First-principles data

A surface Hf atom (bonded to 6 O, and to O of the adsorbate; 1.8 Å below the adsorbate-free surface's top heavy atom; one of 2 alike) beside reacted CF3COOH (split into C2F3O2 (on Hf) and H (on O)) on hydroxylated monoclinic HfO2(-111), with 2.3 terminal OH and 2.3 bridging OH per nm² (coverage 0.76 per nm²) was studied in HSE06 ΔSCF on r2SCAN+rVV10 geometries (remark: its lab check passed, but had no case like this; other products may be lower; less sure for a transition metal in a compound), where its core-level Hf 4f7/2 binding-energy shift (relative to the substrate's own line) equals 0.17 eV.